Relaxed structures from a DFT study of interstitial B at the coincidence interface of tetragonal WSi2(110) with N-terminated TiN(111)

They can include metastable forms and reference structures, such as a clean host or a free molecule. Learned potentials proposed many of the starting structures, and made any amorphous part.

A slab (BN36Si52Ti27W26), relaxed in r2SCAN with the first 30 atoms held:
142
Lattice="9.0291 0 0 4.4596 7.8509 0 0 0 35.81" pbc="T T F"
Ti 9.008 3.496 12.332
Ti 1.488 0.871 12.423
Ti 7.527 0.857 12.367
Ti 6.018 3.502 12.382
Ti 4.458 6.132 12.35
Ti 7.488 6.1 12.364
Ti 10.525 6.139 12.375
Ti 4.536 0.872 12.461
Ti 3.003 3.52 12.505
N 0.054 0.028 13.44
N 6.02 0.035 13.446
N 10.409 2.684 13.41
N 3.004 5.223 13.431
N 7.472 7.735 13.411
N 4.603 2.68 13.467
N 8.992 5.24 13.517
N 7.53 2.649 13.585
N 6.009 5.255 13.58
Si 9.947 2.996 15.145
W 7.517 4.397 15.073
Si 7.518 1.8 15.235
Si 5.136 3.008 15.206
Si 5.261 5.669 15.233
Si 9.708 5.662 15.187
Si 7.502 7.181 15.15
W 0.703 0.423 15.442
W 5.338 0.416 15.47
W 2.986 4.462 15.484
Si 2.984 1.752 15.637
Si 12.005 7.001 15.594
B 5.991 3.491 6.139
N 4.725 2.754 6.431
N 7.272 2.762 6.427
N 5.989 4.965 6.427
N 0.024 0.018 6.468
N 3.004 0.017 6.463
N 6.026 0.006 6.528
N 1.495 2.61 6.464
N 2.978 5.242 6.529
N 9.004 5.244 6.521
Ti 3.022 1.763 7.197
Ti 9.008 1.756 7.21
Ti 5.974 6.973 7.212
Ti 10.506 4.363 7.284
Ti 8.98 6.986 7.282
Ti 11.994 6.985 7.285
Ti 6.014 1.597 7.491
Ti 4.356 4.447 7.492
Ti 7.624 4.442 7.466
N 1.518 0.887 8.674
N 4.5 0.892 8.731
N 7.54 0.892 8.717
N 2.996 3.478 8.732
N 9.018 3.486 8.724
N 4.496 6.121 8.719
N 7.481 6.125 8.723
N 10.504 6.117 8.774
N 5.999 3.497 8.884
Ti 3.034 0.012 9.888
Ti 9.023 0.004 9.889
Ti 1.51 2.633 9.888
Ti 7.511 2.637 9.947
Ti 6.003 5.234 9.947
Ti 9.027 5.262 9.942
Ti 4.52 2.635 9.982
Ti 11.995 5.265 9.962
Ti 10.505 7.837 9.96
N 3.009 1.755 11.145
N 9.036 1.753 11.112
N 7.507 4.376 11.141
N 10.517 4.36 11.136
N 5.985 6.996 11.111
N 8.982 6.996 11.138
N 6.021 1.752 11.152
N 4.493 4.373 11.152
N 12.011 6.997 11.169
Si 8.593 5.018 17.495
Si 6.386 1.121 17.64
W 8.63 2.421 17.617
Si 6.396 3.739 17.559
Si 10.871 3.748 17.635
Si 4.115 5.024 17.645
W 6.354 6.333 17.619
Si 8.615 7.626 17.631
Si 1.86 1.099 17.708
W 4.141 2.425 17.691
W 10.856 6.337 17.701
Si 13.128 7.658 17.68
W 0.749 0.453 19.922
W 5.262 0.459 19.923
Si 3.015 1.771 19.916
Si 7.528 1.776 19.885
Si 5.252 3.073 19.918
Si 9.746 3.071 19.895
W 2.982 4.373 19.92
W 7.498 4.38 19.897
Si 5.247 5.693 19.885
Si 9.742 5.686 19.908
Si 7.47 6.982 19.891
Si 11.971 6.983 19.914
Si 1.867 1.105 22.175
Si 6.386 1.104 22.172
W 4.127 2.426 22.185
W 8.635 2.419 22.179
Si 6.389 3.736 22.167
Si 10.891 3.729 22.177
Si 4.097 5.029 22.17
Si 8.611 5.029 22.186
W 6.354 6.34 22.169
W 10.87 6.333 22.188
Si 8.613 7.654 22.171
Si 13.117 7.652 22.183
W 5.271 0.445 24.421
W 0.742 0.455 24.424
Si 2.999 1.748 24.435
Si 5.247 3.062 24.45
Si 9.746 3.065 24.449
Si 5.24 5.693 24.435
Si 7.481 7.007 24.424
Si 7.512 1.763 24.473
W 2.969 4.38 24.465
W 7.508 4.383 24.462
Si 9.762 5.695 24.501
Si 11.983 7.003 24.472
W 4.162 2.391 26.64
W 6.309 6.378 26.608
Si 1.845 1.051 26.736
W 8.651 2.425 26.689
Si 10.953 3.529 26.7
Si 6.369 3.699 26.74
Si 4.11 5.077 26.669
Si 8.53 5.221 26.713
Si 8.613 7.719 26.723
Si 6.385 1.044 26.773
W 10.861 6.345 26.791
Si 13.135 7.72 26.774
W 9.684 4.369 28.623
W 3.24 4.156 28.749
Si 5.554 5.257 28.681
Si 7.552 3.07 28.884
Si 5.272 2.738 29.017
Si 11.169 6.276 29.303

A slab (BN36Si52Ti27W26), relaxed in r2SCAN with the first 30 atoms held:
142
Lattice="9.0291 0 0 4.4596 7.8509 0 0 0 35.81" pbc="T T F"
Ti 9.008 3.496 12.332
Ti 1.488 0.871 12.423
Ti 7.527 0.857 12.367
Ti 6.018 3.502 12.382
Ti 4.458 6.132 12.35
Ti 7.488 6.1 12.364
Ti 10.525 6.139 12.375
Ti 4.536 0.872 12.461
Ti 3.003 3.52 12.505
N 0.054 0.028 13.44
N 6.02 0.035 13.446
N 10.409 2.684 13.41
N 3.004 5.223 13.431
N 7.472 7.735 13.411
N 4.603 2.68 13.467
N 8.992 5.24 13.517
N 7.53 2.649 13.585
N 6.009 5.255 13.58
Si 9.947 2.996 15.145
W 7.517 4.397 15.073
Si 7.518 1.8 15.235
Si 5.136 3.008 15.206
Si 5.261 5.669 15.233
Si 9.708 5.662 15.187
Si 7.502 7.181 15.15
W 0.703 0.423 15.442
W 5.338 0.416 15.47
W 2.986 4.462 15.484
Si 2.984 1.752 15.637
Si 12.005 7.001 15.594
N 0.004 0.006 6.504
N 3.015 0.007 6.503
N 6.024 0.007 6.507
N 1.492 2.623 6.503
N 4.501 2.624 6.509
N 7.509 2.622 6.502
N 2.978 5.239 6.507
N 5.985 5.24 6.502
N 8.997 5.24 6.5
Ti 6.004 1.746 7.249
Ti 9.016 1.747 7.241
Ti 4.481 4.364 7.25
Ti 7.492 4.364 7.228
Ti 10.502 4.364 7.243
Ti 5.968 6.983 7.241
Ti 8.979 6.983 7.241
Ti 11.988 6.981 7.25
Ti 2.996 1.747 7.251
N 1.523 0.889 8.785
N 4.514 0.888 8.792
N 7.529 0.887 8.778
N 2.999 3.492 8.793
N 6.004 3.5 8.792
N 9.022 3.5 8.787
N 4.487 6.113 8.779
N 7.495 6.121 8.787
N 10.5 6.115 8.782
Ti 0.012 0.014 9.908
Ti 3.028 0.015 9.899
Ti 6.038 0.016 9.918
Ti 1.509 2.629 9.9
Ti 4.509 2.627 9.926
Ti 7.519 2.621 9.881
Ti 2.988 5.245 9.92
Ti 5.99 5.25 9.88
Ti 9.018 5.254 9.875
N 6.025 1.76 11.137
N 9.027 1.759 11.118
N 4.503 4.373 11.138
N 7.501 4.371 11.123
N 10.514 4.375 11.126
N 5.984 6.986 11.118
N 8.995 6.986 11.127
N 3.016 1.759 11.155
N 12.002 6.991 11.154
Si 8.595 5.017 17.496
Si 6.387 1.119 17.641
W 8.631 2.42 17.618
Si 6.398 3.738 17.561
Si 10.872 3.747 17.635
Si 4.117 5.024 17.645
W 6.356 6.331 17.62
Si 8.616 7.625 17.632
Si 1.861 1.097 17.708
W 4.142 2.425 17.692
W 10.857 6.335 17.701
Si 13.13 7.657 17.679
W 0.751 0.45 19.923
W 5.266 0.457 19.924
Si 3.019 1.769 19.914
Si 7.529 1.773 19.885
Si 5.257 3.072 19.918
Si 9.749 3.069 19.893
W 2.986 4.373 19.923
W 7.503 4.379 19.898
Si 5.253 5.692 19.885
Si 9.745 5.686 19.912
Si 7.475 6.981 19.895
Si 11.973 6.982 19.915
Si 1.873 1.101 22.169
Si 6.386 1.1 22.18
W 4.133 2.419 22.181
W 8.637 2.417 22.174
Si 6.397 3.735 22.166
Si 10.895 3.729 22.178
Si 4.104 5.031 22.165
Si 8.62 5.028 22.189
W 6.365 6.336 22.175
W 10.868 6.338 22.194
Si 13.119 7.645 22.185
Si 8.62 7.651 22.184
W 0.745 0.439 24.408
Si 2.996 1.734 24.418
Si 7.526 1.754 24.449
Si 5.255 3.07 24.423
Si 9.751 3.051 24.438
W 2.986 4.368 24.441
Si 5.242 5.683 24.437
Si 7.496 6.996 24.444
W 5.275 0.442 24.466
W 7.519 4.38 24.474
Si 9.76 5.687 24.534
Si 11.982 6.985 24.489
W 4.109 2.419 26.615
Si 10.963 3.594 26.607
W 6.328 6.367 26.598
Si 1.839 1.061 26.726
W 8.655 2.404 26.654
Si 6.374 3.677 26.692
Si 13.161 7.697 26.721
Si 6.424 1.079 26.776
Si 4.112 5.146 26.752
Si 8.527 5.152 26.828
W 10.86 6.315 26.813
Si 8.534 7.705 26.87
B 5.613 0.002 28.405
W 9.799 4.036 28.623
W 3.483 3.78 28.683
Si 5.828 5.083 28.7
Si 7.389 3.152 28.902
Si 5.259 1.892 28.971
Si 10.432 6.152 29.401

A slab (BN36Si52Ti27W26), relaxed in r2SCAN with the first 30 atoms held:
142
Lattice="9.0291 0 0 4.4596 7.8509 0 0 0 35.81" pbc="T T F"
Ti 9.008 3.496 12.332
Ti 1.488 0.871 12.423
Ti 7.527 0.857 12.367
Ti 6.018 3.502 12.382
Ti 4.458 6.132 12.35
Ti 7.488 6.1 12.364
Ti 10.525 6.139 12.375
Ti 4.536 0.872 12.461
Ti 3.003 3.52 12.505
N 0.054 0.028 13.44
N 6.02 0.035 13.446
N 10.409 2.684 13.41
N 3.004 5.223 13.431
N 7.472 7.735 13.411
N 4.603 2.68 13.467
N 8.992 5.24 13.517
N 7.53 2.649 13.585
N 6.009 5.255 13.58
Si 9.947 2.996 15.145
W 7.517 4.397 15.073
Si 7.518 1.8 15.235
Si 5.136 3.008 15.206
Si 5.261 5.669 15.233
Si 9.708 5.662 15.187
Si 7.502 7.181 15.15
W 0.703 0.423 15.442
W 5.338 0.416 15.47
W 2.986 4.462 15.484
Si 2.984 1.752 15.637
Si 12.005 7.001 15.594
N 0.004 0.006 6.504
N 3.015 0.007 6.503
N 6.024 0.007 6.507
N 1.492 2.624 6.503
N 4.502 2.624 6.509
N 7.509 2.622 6.502
N 2.978 5.24 6.507
N 5.986 5.24 6.502
N 8.998 5.241 6.5
Ti 6.004 1.746 7.249
Ti 9.017 1.747 7.241
Ti 4.481 4.364 7.25
Ti 7.492 4.364 7.228
Ti 10.503 4.364 7.243
Ti 5.969 6.983 7.241
Ti 8.979 6.983 7.241
Ti 11.989 6.981 7.25
Ti 2.996 1.747 7.251
N 1.523 0.889 8.785
N 4.514 0.888 8.792
N 7.529 0.887 8.778
N 2.999 3.493 8.793
N 6.004 3.5 8.792
N 9.022 3.5 8.787
N 4.487 6.113 8.779
N 7.495 6.121 8.787
N 10.5 6.115 8.782
Ti 0.012 0.014 9.908
Ti 3.028 0.015 9.899
Ti 6.038 0.016 9.918
Ti 1.509 2.629 9.9
Ti 4.509 2.627 9.926
Ti 7.519 2.622 9.881
Ti 2.988 5.245 9.92
Ti 5.99 5.25 9.88
Ti 9.018 5.254 9.875
N 6.025 1.76 11.137
N 9.027 1.759 11.118
N 4.503 4.373 11.138
N 7.501 4.371 11.124
N 10.514 4.376 11.126
N 5.984 6.986 11.118
N 8.995 6.986 11.127
N 3.016 1.759 11.155
N 12.002 6.991 11.154
Si 8.593 5.017 17.495
Si 6.386 1.119 17.639
W 8.63 2.42 17.618
Si 6.395 3.738 17.562
Si 10.871 3.747 17.634
Si 4.115 5.024 17.645
W 6.354 6.331 17.62
Si 8.614 7.625 17.631
Si 1.86 1.098 17.708
W 4.14 2.425 17.692
W 10.855 6.335 17.701
Si 13.129 7.657 17.679
W 0.75 0.451 19.923
W 5.262 0.456 19.923
Si 3.018 1.77 19.918
Si 7.527 1.774 19.883
Si 5.253 3.072 19.92
Si 9.747 3.07 19.891
W 2.984 4.373 19.921
W 7.498 4.378 19.9
Si 5.248 5.691 19.885
Si 9.742 5.683 19.909
Si 7.471 6.98 19.892
Si 11.971 6.982 19.913
Si 1.874 1.105 22.174
Si 6.38 1.101 22.168
W 4.129 2.42 22.189
W 8.637 2.417 22.169
Si 6.386 3.733 22.175
Si 10.892 3.729 22.172
Si 4.099 5.026 22.17
Si 8.61 5.026 22.193
W 6.356 6.339 22.171
W 10.866 6.335 22.191
Si 8.613 7.649 22.172
Si 13.12 7.65 22.179
W 0.753 0.449 24.416
W 5.256 0.448 24.444
Si 7.528 1.77 24.413
Si 9.758 3.066 24.439
Si 5.24 5.684 24.436
Si 7.474 6.999 24.427
Si 3.002 1.757 24.451
Si 5.237 3.06 24.49
W 2.972 4.365 24.452
W 7.501 4.381 24.465
Si 9.745 5.682 24.518
Si 11.985 6.993 24.458
Si 6.505 1.083 26.614
W 8.663 2.405 26.632
W 6.294 6.357 26.625
Si 10.982 3.579 26.713
Si 4.056 5.148 26.661
W 10.838 6.376 26.745
Si 8.561 7.687 26.73
Si 13.147 7.715 26.709
Si 1.838 1.063 26.757
W 4.178 2.379 26.753
Si 6.375 3.729 26.773
Si 8.516 5.2 26.805
B 5.268 3.301 28.546
W 9.509 4.053 28.622
Si 5.529 0.659 28.693
W 3.217 4.283 28.742
Si 5.288 5.532 28.757
Si 7.282 2.677 28.876
Si 10.509 6.176 29.302

A slab (N36Si52Ti27W26), relaxed in r2SCAN with the first 30 atoms held:
141
Lattice="9.0291 0 0 4.4596 7.8509 0 0 0 35.81" pbc="T T F"
Ti 9.008 3.496 12.332
Ti 1.488 0.871 12.423
Ti 7.527 0.857 12.367
Ti 6.018 3.502 12.382
Ti 4.458 6.132 12.35
Ti 7.488 6.1 12.364
Ti 10.525 6.139 12.375
Ti 4.536 0.872 12.461
Ti 3.003 3.52 12.505
N 0.054 0.028 13.44
N 6.02 0.035 13.446
N 10.409 2.684 13.41
N 3.004 5.223 13.431
N 7.472 7.735 13.411
N 4.603 2.68 13.467
N 8.992 5.24 13.517
N 7.53 2.649 13.585
N 6.009 5.255 13.58
Si 9.947 2.996 15.145
W 7.517 4.397 15.073
Si 7.518 1.8 15.235
Si 5.136 3.008 15.206
Si 5.261 5.669 15.233
Si 9.708 5.662 15.187
Si 7.502 7.181 15.15
W 0.703 0.423 15.442
W 5.338 0.416 15.47
W 2.986 4.462 15.484
Si 2.984 1.752 15.637
Si 12.005 7.001 15.594
N 0.004 0.006 6.504
N 3.014 0.007 6.503
N 6.023 0.007 6.506
N 1.492 2.623 6.503
N 4.501 2.624 6.509
N 7.509 2.622 6.502
N 2.978 5.239 6.507
N 5.985 5.24 6.501
N 8.997 5.24 6.499
Ti 6.003 1.746 7.249
Ti 9.016 1.747 7.241
Ti 4.48 4.364 7.25
Ti 7.491 4.364 7.228
Ti 10.502 4.364 7.242
Ti 5.968 6.983 7.241
Ti 8.979 6.983 7.241
Ti 11.988 6.981 7.249
Ti 2.996 1.747 7.25
N 1.523 0.889 8.785
N 4.514 0.888 8.792
N 7.529 0.887 8.778
N 2.999 3.492 8.793
N 6.004 3.5 8.792
N 9.022 3.5 8.786
N 4.487 6.113 8.779
N 7.495 6.121 8.787
N 10.5 6.115 8.782
Ti 0.012 0.014 9.908
Ti 3.028 0.015 9.899
Ti 6.038 0.016 9.918
Ti 1.509 2.629 9.9
Ti 4.508 2.627 9.926
Ti 7.519 2.621 9.881
Ti 2.988 5.245 9.919
Ti 5.99 5.25 9.879
Ti 9.018 5.254 9.875
N 6.025 1.76 11.137
N 9.026 1.759 11.118
N 4.503 4.373 11.137
N 7.501 4.371 11.123
N 10.514 4.375 11.126
N 5.984 6.986 11.118
N 8.995 6.986 11.127
N 3.016 1.759 11.155
N 12.002 6.991 11.154
Si 8.594 5.016 17.495
Si 6.387 1.118 17.641
W 8.63 2.419 17.62
Si 6.397 3.737 17.562
Si 10.871 3.746 17.635
Si 4.116 5.023 17.645
W 6.355 6.33 17.619
Si 8.616 7.624 17.632
Si 1.861 1.097 17.708
W 4.141 2.424 17.692
W 10.856 6.334 17.701
Si 13.129 7.655 17.68
W 0.751 0.448 19.924
W 5.265 0.455 19.925
Si 3.017 1.767 19.917
Si 7.528 1.772 19.887
Si 5.254 3.07 19.92
Si 9.747 3.068 19.895
W 2.984 4.369 19.922
W 7.498 4.378 19.901
Si 5.248 5.689 19.884
Si 9.743 5.683 19.912
Si 7.474 6.98 19.891
Si 11.972 6.98 19.915
Si 1.873 1.105 22.175
Si 6.386 1.099 22.181
W 4.131 2.417 22.187
W 8.639 2.416 22.175
Si 6.39 3.729 22.171
Si 10.891 3.725 22.176
Si 4.099 5.024 22.167
Si 8.616 5.026 22.191
W 6.358 6.337 22.171
W 10.868 6.333 22.189
Si 8.616 7.649 22.175
Si 13.116 7.647 22.183
W 5.272 0.44 24.45
W 0.748 0.456 24.413
Si 3.002 1.748 24.443
W 2.981 4.371 24.448
Si 5.237 5.688 24.414
Si 7.468 6.989 24.425
Si 7.534 1.766 24.45
Si 5.252 3.053 24.464
Si 9.758 3.069 24.458
W 7.516 4.367 24.46
Si 9.758 5.684 24.52
Si 11.991 6.985 24.485
W 6.304 6.365 26.549
Si 1.82 1.057 26.735
Si 6.486 1.108 26.675
W 4.162 2.418 26.661
W 8.66 2.437 26.669
Si 10.997 3.546 26.704
Si 6.316 3.76 26.736
Si 4.114 5.097 26.651
Si 8.517 7.681 26.717
Si 8.495 5.178 26.765
W 10.831 6.377 26.759
Si 13.151 7.698 26.757
Si 5.269 0.519 28.639
W 9.717 4.252 28.648
Si 7.445 3.366 28.838
W 3.135 4.462 28.781
Si 5.097 2.857 29.103
Si 10.667 6.36 29.458

A slab (BN36Si52Ti27W26), relaxed in r2SCAN with the first 30 atoms held:
142
Lattice="9.0291 0 0 4.4596 7.8509 0 0 0 35.81" pbc="T T F"
Ti 9.008 3.496 12.332
Ti 1.488 0.871 12.423
Ti 7.527 0.857 12.367
Ti 6.018 3.502 12.382
Ti 4.458 6.132 12.35
Ti 7.488 6.1 12.364
Ti 10.525 6.139 12.375
Ti 4.536 0.872 12.461
Ti 3.003 3.52 12.505
N 0.054 0.028 13.44
N 6.02 0.035 13.446
N 10.409 2.684 13.41
N 3.004 5.223 13.431
N 7.472 7.735 13.411
N 4.603 2.68 13.467
N 8.992 5.24 13.517
N 7.53 2.649 13.585
N 6.009 5.255 13.58
Si 9.947 2.996 15.145
W 7.517 4.397 15.073
Si 7.518 1.8 15.235
Si 5.136 3.008 15.206
Si 5.261 5.669 15.233
Si 9.708 5.662 15.187
Si 7.502 7.181 15.15
W 0.703 0.423 15.442
W 5.338 0.416 15.47
W 2.986 4.462 15.484
Si 2.984 1.752 15.637
Si 12.005 7.001 15.594
N 0.004 0.006 6.504
N 3.015 0.007 6.503
N 6.024 0.007 6.507
N 1.492 2.623 6.504
N 4.501 2.624 6.509
N 7.509 2.622 6.502
N 2.978 5.239 6.508
N 5.985 5.24 6.502
N 8.997 5.241 6.5
Ti 6.004 1.746 7.249
Ti 9.017 1.747 7.241
Ti 7.492 4.364 7.228
Ti 10.502 4.364 7.243
Ti 5.968 6.983 7.241
Ti 8.979 6.983 7.242
Ti 11.988 6.981 7.25
Ti 2.996 1.747 7.251
Ti 4.481 4.364 7.25
N 1.523 0.889 8.785
N 4.513 0.888 8.792
N 7.529 0.887 8.779
N 2.999 3.492 8.793
N 6.004 3.5 8.792
N 9.022 3.5 8.787
N 4.487 6.113 8.779
N 7.495 6.121 8.787
N 10.5 6.115 8.782
Ti 0.012 0.014 9.908
Ti 3.028 0.015 9.899
Ti 6.038 0.016 9.918
Ti 1.509 2.629 9.9
Ti 4.509 2.627 9.926
Ti 7.519 2.621 9.881
Ti 2.988 5.245 9.92
Ti 5.99 5.25 9.88
Ti 9.018 5.254 9.875
N 6.025 1.76 11.137
N 9.027 1.759 11.118
N 4.503 4.373 11.138
N 7.501 4.371 11.124
N 10.514 4.375 11.126
N 5.984 6.985 11.118
N 8.995 6.986 11.128
N 3.016 1.759 11.156
N 12.002 6.991 11.155
Si 8.593 5.018 17.494
Si 6.385 1.119 17.64
W 8.629 2.421 17.622
Si 6.396 3.738 17.559
Si 10.87 3.747 17.632
Si 4.114 5.024 17.643
W 6.354 6.332 17.624
Si 8.615 7.626 17.631
Si 1.859 1.098 17.707
W 4.139 2.425 17.694
W 10.855 6.337 17.703
Si 13.129 7.658 17.678
W 0.749 0.452 19.928
W 5.262 0.459 19.929
Si 3.015 1.77 19.915
Si 7.527 1.775 19.884
Si 5.251 3.072 19.919
Si 9.743 3.068 19.893
W 2.982 4.372 19.922
W 7.498 4.38 19.904
Si 5.25 5.693 19.879
Si 9.742 5.687 19.907
Si 7.471 6.983 19.891
Si 11.971 6.984 19.914
Si 4.102 5.035 22.144
Si 1.866 1.102 22.179
Si 6.386 1.103 22.176
W 4.124 2.423 22.195
W 8.632 2.414 22.183
Si 6.389 3.731 22.17
Si 10.887 3.727 22.165
Si 8.611 5.027 22.179
W 6.357 6.341 22.178
W 10.869 6.338 22.194
Si 8.615 7.657 22.176
Si 13.118 7.653 22.192
W 0.741 0.457 24.45
W 5.271 0.453 24.448
Si 9.734 3.046 24.428
Si 5.233 3.058 24.44
W 2.981 4.384 24.422
Si 5.238 5.686 24.419
Si 7.484 7 24.425
Si 2.989 1.744 24.46
Si 7.52 1.756 24.503
W 7.514 4.369 24.465
Si 9.75 5.704 24.491
Si 11.982 7.006 24.481
Si 10.916 3.809 26.514
W 6.316 6.325 26.577
W 4.074 2.381 26.688
W 8.693 2.434 26.746
Si 6.37 3.647 26.672
Si 4.132 5.096 26.67
Si 8.62 7.68 26.717
Si 1.891 0.92 26.792
Si 6.352 1.06 26.845
Si 8.519 5.199 26.755
W 10.862 6.348 26.816
Si 13.126 7.689 26.782
B 1.842 2.437 28.027
W 9.696 4.256 28.642
W 3.278 4.117 28.72
Si 5.676 5.12 28.691
Si 7.442 3.246 28.934
Si 5.227 2.616 29.083
Si 11.128 6.176 29.372

A slab (BN36Si52Ti27W26), relaxed in r2SCAN with the first 30 atoms held:
142
Lattice="9.0291 0 0 4.4596 7.8509 0 0 0 35.81" pbc="T T F"
Ti 9.008 3.496 12.332
Ti 1.488 0.871 12.423
Ti 7.527 0.857 12.367
Ti 6.018 3.502 12.382
Ti 4.458 6.132 12.35
Ti 7.488 6.1 12.364
Ti 10.525 6.139 12.375
Ti 4.536 0.872 12.461
Ti 3.003 3.52 12.505
N 0.054 0.028 13.44
N 6.02 0.035 13.446
N 10.409 2.684 13.41
N 3.004 5.223 13.431
N 7.472 7.735 13.411
N 4.603 2.68 13.467
N 8.992 5.24 13.517
N 7.53 2.649 13.585
N 6.009 5.255 13.58
Si 9.947 2.996 15.145
W 7.517 4.397 15.073
Si 7.518 1.8 15.235
Si 5.136 3.008 15.206
Si 5.261 5.669 15.233
Si 9.708 5.662 15.187
Si 7.502 7.181 15.15
W 0.703 0.423 15.442
W 5.338 0.416 15.47
W 2.986 4.462 15.484
Si 2.984 1.752 15.637
Si 12.005 7.001 15.594
N 0.003 0.006 6.504
N 3.014 0.007 6.503
N 6.023 0.007 6.506
N 1.492 2.623 6.503
N 4.501 2.623 6.509
N 7.508 2.622 6.502
N 2.977 5.239 6.507
N 5.985 5.239 6.502
N 8.997 5.24 6.499
Ti 6.003 1.746 7.249
Ti 9.016 1.747 7.241
Ti 4.48 4.364 7.25
Ti 7.491 4.364 7.228
Ti 10.502 4.363 7.243
Ti 5.968 6.982 7.241
Ti 8.978 6.982 7.241
Ti 11.988 6.98 7.25
Ti 2.996 1.747 7.25
N 1.523 0.889 8.785
N 4.513 0.888 8.792
N 7.529 0.887 8.778
N 2.999 3.492 8.793
N 6.003 3.5 8.792
N 9.022 3.5 8.787
N 4.487 6.113 8.779
N 7.495 6.121 8.787
N 10.5 6.115 8.782
Ti 0.012 0.014 9.908
Ti 3.028 0.015 9.899
Ti 6.038 0.015 9.918
Ti 1.509 2.629 9.9
Ti 4.508 2.627 9.926
Ti 7.519 2.621 9.881
Ti 2.988 5.245 9.92
Ti 5.99 5.25 9.879
Ti 9.017 5.254 9.875
N 6.025 1.76 11.137
N 9.026 1.759 11.118
N 4.503 4.373 11.137
N 7.501 4.371 11.124
N 10.514 4.375 11.126
N 5.984 6.985 11.118
N 8.995 6.986 11.127
N 3.016 1.759 11.155
N 12.002 6.991 11.154
Si 8.592 5.019 17.494
Si 6.386 1.122 17.64
W 8.629 2.423 17.619
Si 6.396 3.74 17.56
Si 10.87 3.749 17.635
Si 4.114 5.026 17.646
W 6.353 6.334 17.621
Si 8.614 7.627 17.631
Si 1.859 1.1 17.707
W 4.14 2.426 17.692
W 10.854 6.338 17.701
Si 13.128 7.659 17.678
W 0.749 0.455 19.925
W 5.262 0.461 19.924
Si 3.014 1.774 19.916
Si 7.527 1.779 19.885
Si 5.251 3.076 19.918
Si 9.745 3.073 19.896
W 2.982 4.376 19.921
W 7.497 4.383 19.898
Si 5.246 5.695 19.886
Si 9.742 5.689 19.909
Si 7.47 6.984 19.89
Si 11.972 6.986 19.912
Si 1.869 1.11 22.174
Si 6.386 1.107 22.171
W 4.126 2.43 22.185
W 8.635 2.421 22.183
Si 6.387 3.737 22.162
Si 10.892 3.732 22.182
Si 4.095 5.033 22.175
Si 8.61 5.03 22.18
W 6.354 6.343 22.177
W 10.87 6.336 22.186
Si 8.611 7.659 22.173
Si 13.117 7.657 22.183
W 0.746 0.458 24.429
W 5.265 0.452 24.418
Si 2.998 1.76 24.444
Si 5.24 3.068 24.444
Si 5.232 5.698 24.436
Si 7.476 7.014 24.426
Si 7.511 1.764 24.47
Si 9.744 3.068 24.464
W 2.967 4.383 24.472
W 7.502 4.39 24.458
Si 9.764 5.7 24.473
Si 11.983 7.004 24.476
W 6.319 6.35 26.637
W 4.17 2.418 26.655
W 8.65 2.398 26.692
Si 10.965 3.562 26.739
Si 6.368 3.692 26.701
Si 4.098 5.101 26.7
Si 8.574 5.244 26.664
Si 8.619 7.746 26.715
Si 13.138 7.718 26.747
Si 1.852 1.056 26.752
Si 6.381 1.064 26.773
W 10.837 6.384 26.772
B 7.283 5.054 28.323
W 9.511 4.242 28.627
W 3.172 4.307 28.799
Si 5.328 5.511 28.893
Si 5.108 2.791 28.986
Si 7.43 3.012 28.972
Si 10.694 6.305 29.256
